The (11-20) facet of Sr2AsCl in R-3m, No. 166 (thickness t = 11.1 Å) was studied in GGA-PBEsol, where its surface energy equals 0.72 J/m².
Within GGA-PBEsol, the (001) surface of Fe3N2 in Pnma (22.0 Å film) is found to have a work function of 4.97 eV.
Within rVV10, the neutral O interstitial (O_i) in ZrTi4S10 in P-3m1, No. 164 (relative to the pure elements, supercell of 45 atoms) is found to have a formation energy of -1.11 eV.
The neutral Li interstitial (Li_i) in Mg2Cd3Se2Te3 in Cm, No. 8 (calculated in a cell of 30 atoms) was studied in r²SCAN, where its calculated widest gap near the Fermi level equals 1.552 eV and its calculated gap between filled and empty levels equals 0.000 eV.
Within HSE, the (10-10) facet of YPo in Fm-3m, No. 225 (thickness t = 7.6 Å) (remark: doubtful: it includes the strain energy of another functional's geometry) is found to have a surface energy of 0.57 J/m².
Ca4Ag4BiSb3 in Pm, No. 6 was studied in PBEsol0, where its volume equals 24.5 Å³ per atom.
NbO2I in Pnma, No. 62 was studied in r²SCAN+D3(BJ), where its volume equals 19.3 Å³ per atom.
Within HSE, the (100) facet of VNbO4 in Cmm2, No. 35 (thickness t = 6.6 Å) is found to have a magnetic moment of 0.33 μB per atom.